DFT results

UCdO4 [R-3m] / r2SCAN / softest optical mode frequency at q = 0 (negative if unstable) 94.24 cm-1 / orientationally averaged electronic relative permittivity εr,∞ 6.385 / orientationally averaged refractive index in the long-wavelength limit 2.527 / optical birefringence (extraordinary minus ordinary) -0.207
Au₅PtRhFe [Pmm2] / PBEsol / softest optical mode frequency at q = 0 (negative if unstable) 62.17 cm-1
Ca2Ir3Pb [R-3m] / MACE-MPA-0 (machine-learned potential) / softest optical mode frequency at q = 0 (negative if unstable) 29.92 cm-1
CoMn₂Si [I4/mmm] / PBEsol (remark: doubtful) / softest optical mode frequency at q = 0 (negative if unstable) 186.3 cm-1
CrTa₅ [P3̄m1] / MACE-MPA-0 (machine-learned potential) / softest optical mode frequency at q = 0 (negative if unstable) 88.37 cm-1
Sn₄AgAuPd₂ [P3̄m1] / HSE06 / softest optical mode frequency at q = 0 (negative if unstable) 50.04 cm-1
Cr₃WNb₄N₄ [Amm2] / MACE-MPA-0 (machine-learned potential) / softest optical mode frequency at q = 0 (negative if unstable) 102.5 cm-1
Cu₃Ru₂ [R3̄m] / PET-OMat-S (machine-learned potential) / softest optical mode frequency at q = 0 (negative if unstable) 67.35 cm-1
NbTaC₂ [P3̄m1] / PET-MAD-S 1.6 (machine-learned potential) / softest optical mode frequency at q = 0 (negative if unstable) 122.9 cm-1
PbNb₈ [I4/mmm] / PBEsol / softest optical mode frequency at q = 0 (negative if unstable) 49.62 cm-1
NbCo3Ti2 [P4/mmm] / PBEsol / softest optical mode frequency at q = 0 (negative if unstable) 103.0 cm-1
PdSi2 [I4/mmm] / PBEsol / softest optical mode frequency at q = 0 (negative if unstable) 118.2 cm-1
InCuSe₂ [R3̄m] / SevenNet-l3i5 (machine-learned potential) / softest optical mode frequency at q = 0 (negative if unstable) 39.88 cm-1
Pd₆Ta₇ [R3̄m] / MACE-MPA-0 (machine-learned potential) / softest optical mode frequency at q = 0 (negative if unstable) 50.14 cm-1
BaGeV₂O₈ [P3̄m1] / PBEsol / softest optical mode frequency at q = 0 (negative if unstable) -72.15 cm-1 / orientationally averaged electronic relative permittivity εr,∞ 3.785 / orientationally averaged refractive index in the long-wavelength limit 1.946 / optical birefringence (extraordinary minus ordinary) -0.084
Ga₂AuRh₄Fe [P4/mmm] / LDA / softest optical mode frequency at q = 0 (negative if unstable) 101.9 cm-1
Ni₇Pt₂Co₂ [C2/m] / PET-OMat-S (machine-learned potential) / softest optical mode frequency at q = 0 (negative if unstable) 88.42 cm-1
FePt5 [C2/m] / MEAM (force field) / softest optical mode frequency at q = 0 (negative if unstable) 86.72 cm-1
Co₄Ru₄Si₃Ge [Pm] / PET-OMat-S (machine-learned potential) / softest optical mode frequency at q = 0 (negative if unstable) 95.20 cm-1
C₃₀H₃₂N₂O₂ [P1̄], 3 GPa / HSE06+D3(BJ) (remark: doubtful: the cell isn't fully relaxed) / softest optical mode frequency at q = 0 (negative if unstable) 59.57 cm-1
Sn₃As₄ [P4̄3m], 2 GPa / r2SCAN / softest optical mode frequency at q = 0 (negative if unstable) 58.76 cm-1
CuLi₃Cl₄ [R3m] / PET-MAD-S 1.6+D3(BJ) (machine-learned potential) / softest optical mode frequency at q = 0 (negative if unstable) 36.74 cm-1
AgPt₂Mg₆ [P3̄m1] / PBEsol / softest optical mode frequency at q = 0 (negative if unstable) 40.00 cm-1
TiZnF₆ [Fm3̄m] / PET-MAD-S 1.6 (machine-learned potential) / softest optical mode frequency at q = 0 (negative if unstable) -37.96 cm-1